* Li3RuCl8 (C222): r2SCAN meta-GGA net magnetic moment μ 0.00 Bohr magnetons per atom
* EuCu<sub>2</sub>Sb<sub>2</sub> (P4/nmm, no. 129): r2SCAN meta-GGA net magnetic moment μ 0.00 Bohr magnetons per atom
* CsCuFe<sub>2</sub>I<sub>8</sub> (C2/m, no. 12): r2SCAN+U+rVV10 net magnetic moment μ 0.00 Bohr magnetons per atom
* Ti<sub>3</sub>IrTe<sub>6</sub> (R-3, no. 148): r2SCAN meta-GGA net magnetic moment μ 0.00 Bohr magnetons per atom
* W2FePt (I4/mmm): r2SCAN meta-GGA net magnetic moment μ 0.00 Bohr magnetons per atom
* alluaudite-type KCu<sub>4</sub>(AsO<sub>4</sub>)<sub>3</sub>: r2SCAN meta-GGA net magnetic moment μ 0.00 Bohr magnetons per atom
* cubic Ni<sub>3</sub>B<sub>7</sub>O<sub>13</sub>I boracite: r2SCAN+U net magnetic moment μ 0.00 Bohr magnetons per atom
* Zr<sub>6</sub>OsCl<sub>15</sub> (Im-3m, no. 229): r2SCAN+rVV10 net magnetic moment μ 0.04 Bohr magnetons per atom